{"formula": "pristine Ru(0001)", "case": "reaction Ir(MeCp)(chd) → Ir(MeCp)* + chd* (Ir(MeCp)(chd) = (1,3-cyclohexadiene)(methylcyclopentadienyl)iridium), 10 Pa gas pressure, 1.01 nm² cell", "xc": "transition-state theory on optB88-vdW//r²SCAN+rVV10", "remark": "r2SCAN+rVV10 missed its lab check on sticking probabilities; crowded by its periodic images; the adsorbed molecule has a nearly broken bond; the saddle covers only part of the step; with estimated vibrations", "log10 of the net rate per site in s⁻¹, ignoring competing reactions (150 °C)": 0.4, "log10 of the net rate per site in s⁻¹, ignoring competing reactions (250 °C)": 3.0, "log10 of the net rate per site in s⁻¹, ignoring competing reactions (350 °C)": 4.0, "log10 of the net rate per site in s⁻¹, ignoring competing reactions (450 °C)": 4.0}
{"formula": "HfO2(-111) (monoclinic, hydroxylated, terminal OH 2.3/nm², bridging OH 2.3/nm²)", "case": "reaction MoO2Cl2 → MoO2Cl* + Cl* at a full inhibitor layer of (dimethylamino)trimethylsilane (bound by SiMe3(NMe2) + H* → SiC3H9* + C2H7N; 3.1 per nm²), 10 Pa gas pressure, 1.31 nm² cell", "xc": "transition-state theory on r²SCAN+rVV10", "remark": "not checked against measurements; from a constrained structure, not a true saddle; in the adsorbed product the ligand only bridges to the surface; the product can fall back, so it assumes a further step that takes 1 s; the top may be a constrained point on the way into the layer; the top of the way in, as none of the reaction's own was located; with estimated vibrations", "log10 of the net rate per site in s⁻¹, ignoring competing reactions (250 °C)": -6.6, "log10 of the net rate per site in s⁻¹, ignoring competing reactions (400 °C)": -8.1, "log10 of the net rate per site in s⁻¹, ignoring competing reactions (550 °C)": -9.0}
{"formula": "pristine W(110)", "case": "reaction MoF6 → MoF6* (between the inhibitors) at a full inhibitor layer of ethanol (bound by EtOH → C2H5O* + ½ H2; 6.7 per nm²), 10 Pa gas pressure, 1.48 nm² cell", "xc": "transition-state theory on r²SCAN+rVV10", "remark": "not checked against measurements; from a constrained structure, not a true saddle; the adsorbed precursor is ionized, so this holds only at about one per cell; the top may be a constrained point on the way into the layer; with estimated vibrations", "log10 of the prefactor of the reaction from the adsorbed state in s⁻¹ (400 °C)": 12.3, "log10 of the rate constant of the reaction from the adsorbed state in s⁻¹ (400 °C)": 7.2}
{"formula": "a-SiO2 (4.1 OH/nm²)", "case": "H2O adsorbed on a full inhibitor layer of butyl(dimethylamino)dimethylsilane (bound by SiMe2(nBu)(NMe2) + H* → SiC6H15* + C2H7N; 2.1 per nm²), A = 1.45 nm² per cell", "xc": "transition-state theory on rev-vdW-DF2//r²SCAN+rVV10", "remark": "r2SCAN+rVV10 missed its lab check on layers' densities and losses; one patch of a glass that a learned potential made; the slab has a lower form", "log10 of the rate constant of molecular desorption in s⁻¹ (150 °C)": 12.8}
{"formula": "clean TiN (100) facet", "case": "Mo(CO)6 adsorbed on a full inhibitor layer of methanethiol (bound by MeSH → CH3S* + ½ H2; 6.2 per nm²), 10 Pa gas pressure, 1.78 nm² cell", "xc": "transition-state theory on r²SCAN+rVV10", "remark": "not checked against measurements; with estimated vibrations", "log10 of the equilibrium fractional coverage by the intact molecule, ignoring reactions (250 °C)": -9.3}
{"formula": "a-Al2O3 (7.2 OH/nm²)", "case": "reaction Si3H8 → SiH(SiH3)2* + H* (with one of the surface's OH pulled off it and onto the Si in the product's settled form, so that the unit has no bond to the surface), A = 1.11 nm² per cell", "xc": "rev-vdW-DF2//r²SCAN+rVV10", "remark": "not checked against measurements; a product has no bond to the surface, and might desorb; one patch of a glass that a learned potential made; the slab has a lower form", "reaction energy (from the separated reactants to the adsorbed products, with the surface annealed) [eV]": -0.18}
{"formula": "pristine Mo(110)", "case": "MoCl5 adsorbed on a full inhibitor layer of (dimethylamino)dimethyl(octyl)silane (bound by SiMe2(nOct)(NMe2) → SiC12H28N* + ½ H2; 2.6 per nm²), 10 Pa gas pressure, 1.54 nm² cell", "xc": "transition-state theory on optB88-vdW//r²SCAN+rVV10", "remark": "not checked against measurements; each molecule is taken to wait as the bound ion; the adsorbed precursor is ionized, so this holds only at about one per cell; with estimated vibrations", "log10 of the equilibrium fractional coverage by the intact molecule, ignoring reactions (400 °C)": 0.0}
{"formula": "pristine Cu(111)", "case": "HfI4 adsorbed on a full inhibitor layer of butylphosphonic acid (bound by BuPO3H2 → PC4H10O3* + ½ H2; 5.4 per nm²), less one molecule per cell,, A = 1.48 nm² per cell", "xc": "optB88-vdW//r²SCAN+rVV10", "remark": "not checked against measurements; the reference layer relaxed to a lower form", "molecular adsorption energy (negative if bound) [eV]": -0.53}
{"formula": "amorphous MoO3 with 4.1 OH per nm² (a model of molybdenum's native oxide)", "case": "reaction O-[C4H12NSi]* + MoCl5 → O-MoCl4* + [C4H12NSi]Cl at a full inhibitor layer of bis(dimethylamino)dimethylsilane (bound by SiMe2(NMe2)2 + H* → SiC4H12N* + C2H7N; 2.0 per nm²), 1.46 nm² cell, gas at 10 Pa", "xc": "transition-state theory on r²SCAN+rVV10", "remark": "not checked against measurements; a structure isn't fully relaxed; one patch of a glass that a learned potential made; with estimated vibrations", "log10 of the net rate per site in s⁻¹, ignoring competing reactions (250 °C)": -2.0, "log10 of the net rate per site in s⁻¹, ignoring competing reactions (400 °C)": -1.9, "log10 of the net rate per site in s⁻¹, ignoring competing reactions (550 °C)": -1.7}
{"formula": "Si0.5Ge0.5(100)-(2×1), with one H on each dimer atom", "case": "reaction MoCl5 → MoCl4* + Cl* (opening one of the surface's Si-Ge bonds), 1.22 nm² cell", "xc": "rev-vdW-DF2//r²SCAN+rVV10", "remark": "r2SCAN+rVV10 missed its lab check on barriers; a higher saddle may lie on the way; its electronic state is in doubt; one random arrangement of the alloy; other bonds change too", "activation barrier (from the adsorbed state) [eV]": 1.00, "transition-state energy (relative to the separated reactants) [eV]": 0.20}
{"formula": "OH-terminated disordered RuO2 layer on Ru(0001) at 3.8 OH/nm², modelling native ruthenium oxide", "case": "reaction Mo(NMe2)4 → C8H23MoN4* + H* (by C-H scission; Mo(NMe2)4 = tetrakis(dimethylamido)molybdenum), A = 1.57 nm² per cell", "xc": "rev-vdW-DF2//r²SCAN+rVV10", "remark": "r2SCAN+rVV10 missed its lab check on barriers; includes a change of the surface's moments; includes a rearrangement of the surface; its electronic state is in doubt; one patch of a glass that a learned potential made", "activation barrier (from the adsorbed state) [eV]": 0.96}
{"formula": "wurtzite CoO(0001) with 5.7 bridging OH per nm² (a model of native cobalt oxide)", "case": "inhibitor layer of bis(dimethylamino)dimethylsilane (bound by SiMe2(NMe2)2 + H* → SiC4H12N* + C2H7N), A = 1.40 nm² per cell", "xc": "optB88-vdW//r²SCAN+rVV10", "remark": "r2SCAN+rVV10 missed its lab check on layers' densities and losses; this form may be reached only by further steps; this method nearly closes the oxide's gap", "saturation coverage (until sites run out or further molecules gain over 0.5 eV less than the first) [molecules per nm²]": 2.8}
{"formula": "bare Pt(111)", "case": "(cyclopentadienyl)tris(dimethylamido)hafnium adsorbed, 1.07 nm² cell", "xc": "r²SCAN+rVV10", "remark": "its electronic state is in doubt", "change in the cell's dipole moment on adsorption (positive if its positive end points outward) [e Å]": 1.45, "change in work function on adsorption [eV]": -2.46, "zero-point correction to the adsorption energy [eV]": 0.10, "harmonic entropy of adsorption (250 °C, 1 bar) [J/(mol K)]": -297}
{"formula": "a-Ta2O5 (4.7 OH/nm²)", "case": "reaction MoCl5 → MoCl4* + Cl* at a full inhibitor layer of (dimethylamino)trimethylsilane (bound by SiMe3(NMe2) + H* → SiC3H9* + C2H7N; 3.9 per nm²), less one molecule per cell,, 10 Pa gas pressure, 1.27 nm² cell", "xc": "transition-state theory on r²SCAN+rVV10", "remark": "not checked against measurements; a higher saddle may lie on the way; an unconfirmed saddle; one patch of a glass that a learned potential made; the slab has a lower form; with estimated vibrations", "log10 of the prefactor of the reaction from the adsorbed state in s⁻¹ (400 °C)": 12.4}
{"formula": "amorphous WO3 with an OH density of 4.1 nm⁻², as a model of native W oxide", "case": "reaction O-[C5H13O2Si]* + HfCl4 → O-HfCl3* + [C5H13O2Si]Cl at a full inhibitor layer of trimethoxy(propyl)silane (bound by Si(nPr)(OMe)3 + H* → SiC5H13O2* + CH4O; 2.0 per nm²), less one molecule per cell,, 10 Pa gas pressure, 1.46 nm² cell", "xc": "transition-state theory on optB88-vdW//r²SCAN+rVV10", "remark": "not checked against measurements; a higher saddle may lie on the way; an unconfirmed saddle; one patch of a glass that a learned potential made; with estimated vibrations", "log10 of the rate constant of the reaction from the adsorbed state in s⁻¹ (250 °C)": -12.3}
{"formula": "bare Co(0001)", "case": "reaction MoCl5 → MoCl5* (between the inhibitors) at a full inhibitor layer of ethanol (bound by EtOH → C2H5O* + ½ H2; 5.4 per nm²), 1.47 nm² cell", "xc": "r²SCAN+rVV10", "remark": "not checked against measurements; the adsorbed precursor is ionized, so this holds only at about one per cell; the inhibitors move aside, over an unknown barrier; the top may be a constrained point on the way into the layer", "activation barrier (from the adsorbed state) [eV]": 0.39}